Simulation summary

| formula | symmetry | case | theory | result |
|---|---|---|---|---|
| NaPb2Mn2V3O12 | C2/c | - | r²SCAN+U | magnetic moment per atom 0.00 μB per atom |
| CuBe2GaTe4 | I-4 | - | DFT-r2SCAN | high-frequency dielectric constant ε_∞ (r2SCAN) 8.64 |
| K2Pb3ThF12 | P-6 | (10-10) face | DFT-r2SCAN | surface energy γ 0.42 J/m2 |
| Al3Se4 | P-3m1 | - | r²SCAN+rVV10 | E_form -0.82 eV per atom |
| BaSr2PbTe4 | Pmmm | - | DFT-HSE06 | calculated minimum direct band gap 2.21 eV |
| NiTaVO6 | C2/m | - | DFT-r2SCAN | ρ_calc 6.66 g/cm³; energy relative to the most stable decomposition products 47 meV per atom; atomisation energy per atom 6.26 eV per atom |
| ZnWN2 | P6_3/mmc | - | DFT-HSE06 | calculated band gap 0.96 eV |
| CuPdPt2O6 | Cmmm | temperature: 300 | Boltzmann equation in PET-OMat, on a structure that the potential relaxed and DFT didn't | mean phonon thermal conductivity κ_ph at 300 K from the Peierls-Boltzmann equation with a learned interatomic potential 25.74 W m-1 K-1; κ_L along the highest-κ_L direction (BTE, MLIP, 300 K) 43.88 W m-1 K-1; LTC in the most thermally resistive direction at 300 K from the phonon Boltzmann equation with MLIP force constants 14.33 W m-1 K-1; κ_L,max/κ_L,min at 300 K (MLIP, BTE) 3.06; isotopically pure mean κ_L at 300 K (MLIP, BTE) 26.30 W m-1 K-1; mode-averaged relative phonon linewidth ⟨Γ/ω⟩ (MLFF + BTE, 300 K) 0.92 % |